Computed values

Q: What does MS-PBEl give for Pb2LaS3 in P-3m1?
A: The formation energy is -0.98 eV/atom.

Task: estimate the vdW-DF2 result for LuTiSbO6 in P312.
Answer: formation energy -2.84 eV/atom

Task: estimate the HSE06 hybrid DFT result for Cd2Sn2P3Sb in C2.
Answer: formation energy -0.12 eV/atom

Task: estimate the AM05 result for Pd5In in P-62m.
Answer: formation energy -0.32 eV/atom

Task: estimate the r2SCAN meta-GGA result for Zn2SnSiSb2P2 in P1.
Answer: formation energy -0.16 eV/atom

Task: estimate the r2SCAN+D3(BJ) result for BaSrScSbO6 in F-43m.
Answer: formation energy -3.01 eV/atom

Task: estimate the DFT (PBEsol) result for BaZn2O3 in Immm.
Answer: formation energy -1.87 eV/atom

Q: What does r2SCAN meta-GGA give for Nb2H in C2/m?
A: The formation energy is -0.16 eV/atom.

Q: What does DFT-LDA give for MgCdZnTe3 in R3m (remark: doubtful: it includes the strain energy of another functional's geometry)?
A: The formation energy is -0.49 eV/atom.

Task: estimate the BEEF-vdW result for Ta2VCu in P42/mmc.
Answer: formation energy 0.18 eV/atom

Task: estimate the DFT (PBEsol) result for ordered AlP0.5As0.5 in P2_1/m.
Answer: formation energy -0.22 eV/atom

Q: What does PET-OMat-S (machine-learned potential) give for Mg2Cd5STe6 in R3m?
A: The formation energy is -0.60 eV/atom.

Task: estimate the r2SCAN+D3(BJ) result for LaAu4In in F-43m (remark: doubtful: it includes the strain energy of another functional's geometry).
Answer: formation energy -0.52 eV/atom

Task: estimate the HSE06 hybrid DFT result for LaCoAs in I41md.
Answer: formation energy -1.12 eV/atom

Task: estimate the r2SCAN meta-GGA result for In4NP3 in Amm2.
Answer: formation energy -0.18 eV/atom

Q: What does r2SCAN meta-GGA give for Pt6InGe in P4/mmm?
A: The formation energy is -0.35 eV/atom.

Q: What does r2SCAN+SOC give for In2Ga3N5 in I-4m2 (remark: doubtful: it includes the strain energy of another functional's geometry)?
A: The formation energy is -0.37 eV/atom.

Task: estimate the DFT-LDA result for Cu3In in P63/mmc (remark: doubtful: it includes the strain energy of another functional's geometry).
Answer: formation energy -0.01 eV/atom

Task: estimate the DFT (PBEsol) result for Ba2CuSeO6 in Fm-3m.
Answer: formation energy -1.64 eV/atom

Q: What does vdW-DF2 give for Mg3MoAs4 in Pmn2_1?
A: The formation energy is -0.40 eV/atom.

Q: What does rSCAN give for La2NiPd in P4/mmm (remark: doubtful: it includes the strain energy of another functional's geometry)?
A: The formation energy is -0.48 eV/atom.

Task: estimate the r2SCAN meta-GGA result for SrLa2 in I4/mmm.
Answer: formation energy 0.07 eV/atom

Q: What does PET-OMat-S (machine-learned potential) give for CuGeBi in F-43m?
A: The formation energy is 0.18 eV/atom.

Q: What does DFT (PBEsol) give for Ga5P2As2Sb in I-4m2?
A: The formation energy is -0.27 eV/atom.

Task: estimate the DFT (PBEsol) result for BaAgGe in P4/nmm.
Answer: formation energy -0.39 eV/atom

Q: What does AM05 give for V2MoAl in Ama2?
A: The formation energy is -0.20 eV/atom.

Q: What does PET-OMat-S (machine-learned potential) give for LiHf2N3 in P-3m1?
A: The formation energy is -1.61 eV/atom.

Task: estimate the PET-MAD-S 1.6 (machine-learned potential) result for ordered W2Al0.25Ga0.75 in Immm.
Answer: formation energy 0.08 eV/atom

Q: What does PET-OMat-S (machine-learned potential) give for TlAl3P4 in P3m1?
A: The formation energy is -0.38 eV/atom.

Q: What does r2SCAN meta-GGA give for Nb3C2 in P-3m1?
A: The formation energy is -0.62 eV/atom.

Task: estimate the r2SCAN meta-GGA result for NbNi2 in P6/mmm.
Answer: formation energy -0.12 eV/atom

Q: What does RPA@r2SCAN give for NbVMo2 in F-43m?
A: The formation energy is -0.08 eV/atom.